[DFT (LDA)] (100) Fe3 Pt1 surface (I4/mmm), 9.1-Å-thick slab: calculated band gap = 0.00 eV
[mBEEF] (010) Mg1 Rh2 Zn3 surface (P21/m), 8.1-Å-thick slab: calculated band gap = 0.00 eV
[DFT (PBEsol)] TaAu5 (P4/mmm), (110) surface, 6.2 Å film: calculated band gap = 0.00 eV
[DD-r2SCANH] rhombohedral lanthanum gallate: calculated band gap = 6.45 eV; vs expt.: LaGaO3 (orthorhombic perovskite, Pnma): band gap = 4.4 eV
[HSEsol] (11-20) As2 Ba1 La1 Ni2 surface (P-3m1), 8.2-Å-thick slab: calculated band gap = 0.00 eV
[GW (G₀W₀@r2SCAN)] (11-20) Ge4 S1 Se4 Sn1 surface (R3m), 5.9-Å-thick slab: calculated band gap = 1.88 eV
[revTPSS] Al2 In1 N4 Sc1 (P3m1): calculated band gap = 1.60 eV
[HISS] (100) Ge1 S1 Se1 Sn1 surface (Pmmn), 4.0-Å-thick slab: calculated band gap = 1.86 eV
[HLE17] (11-20) Bi1 S1 Sc2 surface (R-3m), 7.6-Å-thick slab: calculated band gap = 0.00 eV
[HSEsol] (11-20) rubidium nickel tribromide surface (P63/mmc), 14.5-Å-thick slab (remark: not the ground state): calculated band gap = 3.03 eV
[hybrid DFT (HSE06)] (10-10) Ta1 Ti5 surface (P-62m), 4.3-Å-thick slab: calculated band gap = 0.00 eV
[DFT (LDA)] (100) Au1 V1 surface (P21/m), 5.5-Å-thick slab: calculated band gap = 0.00 eV
[hybrid DFT (HSE06)] (100) Mg1 Nb2 S4 surface (Pnnm), 11.5-Å-thick slab (remark: doubtful: the run may have ended in a false, metastable or unconverged electronic or spin state): calculated band gap = 0.27 eV
[hybrid DFT (HSE06)] Al5 S8 (F-43m): calculated band gap = 0.00 eV
[DFT (PBEsol)] (11-20) As1 Ga1 Ra1 surface (P3m1), 10.9-Å-thick slab: calculated band gap = 0.00 eV
[DFT (r2SCAN)] Cd2 S3 Se1 Zn2 (Cm): calculated band gap = 1.79 eV
[hybrid DFT (HSE06)] (010) Pb4 S3 Se1 surface (P21/m), 6.3-Å-thick slab: calculated band gap = 1.19 eV
[BEEF-vdW] (100) Nb1 O8 Ti1 W2 surface (Cmm2), 10.1-Å-thick slab: calculated band gap = 0.00 eV
[DFT (PBEsol)] Co1 Ga2 Mg1, (010)-oriented slab, thickness ≈ 7 Å, indices referred to the ordered cell: calculated band gap = 0.00 eV
[DFT (r2SCAN)] (100) actinium oxybromide surface (P4/nmm), 8.5-Å-thick slab: calculated band gap = 4.45 eV
[SCAN+rVV10] (100) Al1 B1 P2 surface (Pmn21), 15.5-Å-thick slab: calculated band gap = 1.47 eV
[DFT (PBEsol)] Hf1 In1 Pt9 Ti1 (I4/mmm): calculated band gap = 0.00 eV
[DFT (PBEsol)] (100) Hg5 Se2 Te3 surface (I-4m2), 9.0-Å-thick slab: calculated band gap = 0.46 eV
[r2SCAN+SOC] Mo8 Nb1 Ta2 (C2/m): calculated band gap = 0.00 eV
[hybrid DFT (HSE06)] (010) Mo1 Nb1 P3 Ta1 surface (Cm), 9.8-Å-thick slab: calculated band gap = 0.00 eV
[vdW-DF] indium(III) telluride (R-3c): calculated band gap = 0.00 eV; vs expt.: In2Te3 (α, F-43m): band gap = 1.2 eV (0 K)
[hybrid DFT (HSE06)] Cu2 F6 Ti1 (P-31m): calculated band gap = 2.43 eV
[BEEF-vdW] C1 F1 La1 O3 (P-62m): calculated band gap = 3.83 eV
[hybrid DFT (HSE06)] Au4 Hf3 Ti1 (Fmm2): calculated band gap = 0.00 eV
[HISS] VPd (Pnma), (110) surface, 3.9 Å film: calculated band gap = 0.00 eV
[hybrid DFT (HSE06)] Co1 Nb1 Pb1 (F-43m): calculated band gap = 1.34 eV
[hybrid DFT (HSE06)] K2PbMoWO8 (R3m): calculated band gap = 4.88 eV